| Crystal | Symmetry | Case | Theory | Remark | Calculated E$_{g}$ [eV] |
|---|---|---|---|---|---|
| Sn$_{14}$SiC | #121 | - | GGA-PBEsol | - | 0.00 |
| HgZnO$_{2}$(11-20) | #166 | 4.8 Å film | HSE | - | 2.84 |
| Al1 Ga1 O6 Si2 | P31m | - | M06-2X | - | 7.43 |
| Sc$_{3}$Au$_{2}$Zn$_{4}$ | #12 | - | HSE | - | 0.00 |
| BaMgO$_{2}$ | #62 | - | HSE | - | 4.76 |
| Mg2HgSe2Te | Cmc21 | - | r²SCAN | - | 1.78 |
| RhCo$_{8}$(100) | #139 | 3.7 Å film | PBEsol+DMFT | - | 0.00 |
| Ta$_{6}$W | #12 | - | r²SCAN | - | 0.00 |
| Ba$_{4}$Mg$_{3}$ | #139 | - | DFT-LDA | - | 0.00 |
| NaLiTeF$_{6}$ | #149 | - | HSE | - | 4.88 |
| PdPtGe | P4/nmm | (100) surface, 9.6 Å film | WC+SOC | - | 0.00 |
| Ga$_{3}$PAs$_{2}$ | #36 | - | GGA-PBEsol | - | 0.76 |
| RbNaPtC$_{6}$N$_{6}$ | #149 | - | HSE | - | 7.10 |
| Sr$_{2}$BiI | - | thin (11-20)-oriented layer, about 10 Å thick (on the ordered crystal's own axes), with Sb for the outermost Bi | HSE | - | 1.49 |
| Pb3SnSe4 | C2/m | (010) surface, 10.7 Å film | HISS+SOC | doubtful: the gap is so narrow that the bands may be crossed or inverted | 0.05 |
| RuPt$_{3}$ | #123 | - | HSE | - | 0.00 |
| K$_{2}$SnI$_{6}$ | #14 | - | HSE06@PBE | - | 1.61 |
| Hf5TaC6 | - | (010) film, about 15 Å thick ({110} on the underlying cubic axes), with B for the outermost C | HSE | - | 0.00 |
| Hf$_{5}$Ti$_{3}$C$_{8}$ | #12 | - | GGA-PBEsol | - | 0.00 |
| Mg$_{2}$IrZn$_{2}$ | #15 | - | HSE | - | 0.00 |
| SnPt$_{3}$S$_{8}$ | #10 | - | rVV10 | - | 0.69 |
| BaPb3Cu4Te8 | I4mm | - | HSE | - | 0.00 |
| ScTaCo$_{2}$Bi$_{2}$(100) | #31 | 8.6 Å film | HSE | - | 0.65 |
| C14 Laves phase YbCd$_{2}$(10-10) | - | 15.4 Å film | HSE | - | 0.00 |
| TiV3O6 | R3 | - | r²SCAN | doubtful: the gap is so narrow that the bands may be crossed or inverted | 0.12 |
| Ag$_{5}$Sn | #155 | - | GGA-PBEsol | - | 0.00 |
| KNa2P | Pmmn | (010) surface, 9.6 Å film | r²SCAN | - | 0.74 |
| PuIn | #123 | - | HISS | - | 0.00 |
| Ga$_{3}$AlP$_{3}$Sb(11-20) | #160 | 7.9 Å film | sX-LDA | - | 1.28 |
| Ga$_{3}$AlPN$_{2}$As | #6 | - | GW (G0W0 from HSE06) | - | 1.06 |
| VTaO4 | P21/c | (010) surface, 9.4 Å film | GAM | - | 0.00 |
| MgSc$_{2}$Pd$_{3}$(101) | #123 | 9.3 Å film | r²SCAN | - | 0.00 |